compound, system, functional, remark, "segregation energy from its most stable site in bulk Ir, mean per solute atom (negative if bound) [eV]"
O at the asymmetric 52.2° grain boundary (3 -4 0)/(2 -11 10) (Σ75) in fcc Ir, "minimum-energy arrangement found, solute density 5.41 atoms nm⁻²", r2SCAN meta-GGA, not checked against measurements; the solute changed the boundary's structure; a lower structure may exist, -2.38